| compound | space group | case | method | result |
|---|---|---|---|---|
| Sn4AuCu3Ca2 | P-4m2 | - | r2SCAN meta-GGA | modulus of the gold nuclear quadrupole coupling e²Qq/h 41.4 MHz; highest nuclear quadrupole resonance frequency of gold 20.7 MHz |
| C15 Mo2Zr | Fd-3m | neutral vacant Zr site (Va(Zr)), μ_Zr at the Zr-rich limit | r2SCAN meta-GGA | unrelaxed defect formation energy 5.77 eV |
| Rh2Ni5V | Pbam | - | r2SCAN + SOC | orbital moment μ_L of Rh for spins parallel to the c axis 0.030 Bohr magnetons; orbital magnetic moment of rhodium with spins along the a axis 0.026 Bohr magnetons |
| Sb4O5Cl2 | P21/c | holes in the valence band | HSE06 + SOC | (S²σ/τ)_max at T = 600 K subject to abs(S) ≥ 100 μV/K 11 ×10¹⁰ W/(m K² s) |
| BiIrAs | P21/c | 193Ir Mössbauer spectroscopy | r2SCAN meta-GGA | Ir Mössbauer ΔE_Q 1.64 mm/s; zz component of the Ir electric-field-gradient tensor in its principal axis system 9.97 ×10²¹ V/m²; iridium electric field gradient (EFG) asymmetry parameter 0.65 |
| Ba2BiSbO6 | R-3 | Pb on Bi's site, in the growth that favours it most | r2SCAN with HSE06 band edges | ΔH_f (E_F = E_VBM + E_g/2) -0.43 eV |
| GaSe on BiITe | - | - | HSE06 with a spin-orbit shift | theoretical band gap of BiITe 0.974 eV; theoretical band gap of GaSe 2.983 eV |
| Rh4Mn3Nb | P4/mmm | - | r2SCAN + SOC | magnetocrystalline anisotropy K 0.45 MJ/m³; magnetic anisotropy ΔE 0.11 meV per magnetic atom; magnetic anisotropy field H_K 0.80 T; magnetic hardness parameter 0.53; BH_max limit 399 kJ/m³ |